First-principles data

compound  space group  case  functional  remark  result
Si at the Σ5 (210)[001] symmetric tilt grain boundary in fcc Ir  -  one solute atom per 0.83 nm²  DFT-r2SCAN  not checked against measurements; the fracture surfaces are metastable  FS segregation energy with the solute in its most stable site on either fracture surface, substitutional site in bulk Ir as zero (negative = bound) -2.33 eV
clean (2 × 1) Si(001) surface  -  band of the symmetric Si-Cl stretch of Cl bonded to Si (mixed with the motion of the slab's own bonds; Si-Si stretch of Si bonded to two Cl and two Si; one mode per cell) at the reacting site after the step SiCl2(g) → SiCl2* (at the two atoms of one dimer (bare Si and bare Si)), 2.4 nm² cell  DFT-PBEsol  not checked against measurements; the product may have lower forms; less sure, as it couples to atoms that were held  infrared band strength per cell for out-of-plane polarisation 12 km/mol
gaseous silicon tetrachloride (SiCl4)  -  Si atom (bonded to 4 Cl), isolated molecule  r2SCAN+rVV10  -  d(Si–Cl) 2.02 Å
amorphous In-Ga-Zn-O (In:Ga:Zn = 2:1:1)  -  Ga atom (bonded to 5 O; to 4 O without the defect; 3.75 Å from the defect) at an O vacancy (charge +2; the missing O was bonded to 2 In and 1 Ga; nearest metals In at 2.2 Å, Ga at 2.9 Å, Zn at 3.2 Å, In at 3.4 Å and Ga at 3.8 Å)  LAK on r2SCAN geometries  such values missed their lab check; a learned potential made the glass; the sign means little, as η is near 1  gallium-71 quadrupolar coupling C_Q -16.3 MHz
amorphous SiO2 with 4.1 OH per nm²  -  reaction [C2H3O2]* + Mo(PhEt)2 → [C2H3O2]Mo(PhEt)* + PhEt (Mo(PhEt)2 = bis(ethylbenzene)molybdenum) at a full inhibitor layer of acetic acid (bound by AcOH + OH* → C2H3O2* + H2O; 3.4 per nm²), less one molecule per cell,, 1.45 nm² cell, gas at 10 Pa  transition-state theory on optB88-vdW//r2SCAN+rVV10  not checked against measurements; a structure isn't fully relaxed; from a constrained structure, not a true saddle; one patch of a glass that a learned potential made; the constraint may raise the top; the products lie above the transition state; the slab has a lower form; with estimated vibrations  Arrhenius activation energy referenced to the adsorbed state at 250 °C 1.54 eV; common logarithm of the forward reaction rate coefficient (per second, from the adsorbed state) at 250 °C -2.0
loss of one H atom from adsorbed CH3C to the Co(0001) surface, leaving CH2C* and H*  -  -  optB88-vdW//rev-vdW-DF2  not checked against measurements  reaction energy with each species adsorbed separately 0.21 eV
the aqueous cleavage of the Si-Si bond of SiH(SiH3)2-SiH3 (a cluster model of silicon) by NH3  -  3 further explicit waters, etchant at 1 mol/L, an alternative to the lowest path found, direct path with no adduct  LC-ωPBE-D3(BJ)/SMD//B3LYP-D4  this method missed its lab check; rough, as a constrained structure stands in for a saddle  ΔG‡(25 °C, largest rise from reactants or any earlier minimum) 165.6 kJ mol⁻¹
hexagonal 2H-MoSe2 (P63/mmc) with Mo sites 3.12% occupied by Nb (5.0×10²⁰ dopants/cm³)  -  bulk layered crystal, periodic array of neutral dopants, at the undoped r2SCAN+rVV10 lattice, no spin-orbit coupling  r2SCAN on r2SCAN+rVV10 geometries  the same calculation in HSE06 missed its lab check  calculated change in E_g on adding as many holes to the undoped host in jellium 0.007 eV
zincblende gallium(III) arsenide  F-43m  (Va_As + N_As) complex, in its lowest form at each charge  DFT-HSE06  an unsure charge correction  defect relaxation volume in charge state +3 at E_F = E_VBM -4.4 Å^3; relaxation volume in charge state +3 with the Fermi level at the conduction band minimum 52.3 Å^3
HfF4 adsorbed on TiN(111) terminated by a NH monolayer that continues the N sublattice  -  coverage 1.08 per nm², intact  vdW-DF2  an idealized termination  shortest Hf(adsorbate)-N(surface) bond length 2.41 Å
formation of the GeBrI⁺/Br⁻ ion pair in electron collisions with free GeBr2I molecules  -  -  B2GP-PLYP-D3(BJ)//ωB97X-D3(BJ)  not checked against measurements  thermodynamic energy threshold E_thr at 0 K 7.55 eV
gaseous BHEt⁺  -  singlet, cation of: ethylhydridoboron  ωB97X-D3(BJ)  -  distance between the central B atom and a coordinating H atom 1.177 Å; distance between the central B atom and a coordinating C atom 1.460 Å; θ_C-B-H 180 degrees
gaseous TaOI  -  name: iodooxotantalum  binary-encounter-Bethe (BEB) theory on Hartree-Fock orbitals with an ωB97M-V threshold  not checked against measurements; Hartree-Fock's electronic state may differ from DFT's; a ground state's spin is unsure  maximum total EI cross section 11.1 Å²; peak position of the electron-impact ionization cross section 63 eV
4H-silicon carbide  -  Zr_C, on the 2a site with 4 Si neighbours at a mean 1.89 Å  DFT-HSE06  -  Zr–C nearest-neighbour bond length for charge +4 2.34 Å; magnitude of the Zr displacement from its lattice site for defect charge +4 1.07 Å; Zr–Si nearest-neighbour bond length for charge +3 2.34 Å; magnitude of the Zr displacement from its lattice site for defect charge +3 1.03 Å; Zr–Si nearest-neighbour bond length for charge +2 2.32 Å; magnitude of the Zr displacement from its lattice site for defect charge +2 0.95 Å
gas-phase dissociation Y(vinyl)Cl2 → Y(vinyl)Cl + Cl  -  -  ωB97M-V//ωB97X-D3(BJ)  not checked against measurements  D_0 5.42 eV
interstitial H near the interface of ZrO2/SiO2 on Si(001)  -  1.7 Å into the amorphous SiO2 from interface 1, the upper (001) face of Si against SiO2, bonded to 1 O at charge +1, bonded to 1 Si at charge -1, Fermi level at the VBM of Si, against H2 molecules  DFT-HSE06  one site in one model; not converged with the cell's size; its depth differs with its charge; not checked against measurements  formation energy for a defect charge of -1 1.83 eV
isolated system of one neutral gallium atom and one neutral cesium atom  -  lowest electronic state found, relative to the separate atoms  scalar-relativistic LDA  not checked against measurements  interaction potential at an internuclear distance of 0.3 Å 10039.3 eV; interaction potential at an internuclear distance of 0.35 Å 6782.9 eV; interaction potential at an internuclear distance of 0.4 Å 4749.4 eV; interaction potential at an internuclear distance of 0.45 Å 3336.4 eV; interaction potential at an internuclear distance of 0.5 Å 2403.9 eV; interaction potential at an internuclear distance of 0.6 Å 1348.0 eV
bare Mo(110)  -  reaction CH3S* → CH3* + S* at a full inhibitor layer of methanethiol (bound by MeSH → CH3S* + ½ H2; 7.8 per nm²), 1.54 nm² cell  transition-state theory on rev-vdW-DF2//r2SCAN+rVV10  r2SCAN+rVV10 missed its lab check on layers' densities and losses; the product can fall back, so it assumes a further step that takes 1 s; the products may lie far above their lowest places  log10 of the site-normalised net rate (s⁻¹) at 150 °C, parallel reactions not considered 2.4; log10 of the site-normalised net rate (s⁻¹) at 250 °C, parallel reactions not considered 1.9; log10 of the site-normalised net rate (s⁻¹) at 350 °C, parallel reactions not considered 1.6; log10 of the site-normalised net rate (s⁻¹) at 450 °C, parallel reactions not considered 1.4
surface reaction Al(CH3CH(CH2)CH3)Cl(ads) → Al(CH3CH(CH2)CH3)(ads) + Cl(ads) on IrAl(110) with Al/Ir termination  -  -  rev-vdW-DF2  this method puts whole depositions too far uphill  reaction energy with each species adsorbed separately 0.13 eV
cyclohexene adsorbed on hydroxylated α-Al2O3(0001), with 15.3 bridging OH per nm²  -  coverage 0.73 per nm², intact  ωB97M-V//r2SCAN+rVV10  not checked against measurements  energy of adsorption, negative when adsorption is favorable -0.61 eV
copper dialuminide (CuAl2)  I4/mcm  Ti_Cu, rich limits set by the pure elements or spontaneous vacancies, ignoring other compounds  optB86b-vdW on r2SCAN geometries  not checked against measurements  dissolution energy of Ti from bulk Ti (Cu-rich) 1.10 eV; dissolution energy of Ti from bulk Ti (Al-rich) 0.62 eV
gaseous PdCl⁺  -  triplet, cation of: palladium monochloride  ωB97X-D3(BJ)  -  distance between Pd and Cl 2.175 Å
AlBrCl2(ads) → AlCl2(ads) + Br(ads) on Al-terminated γ-TiAl(110)  -  -  r2SCAN+rVV10//rev-vdW-DF2  this method puts whole depositions too far uphill; the slab's lower magnetic state isn't used  reaction energy with each species adsorbed separately 0.14 eV
CH2CC_ad → CHCC_ad + H_ad on TiSi2(021) (C49 phase, Si termination, axes b > c > a)  -  -  rev-vdW-DF2  not checked against measurements  reaction energy with each species adsorbed separately -0.19 eV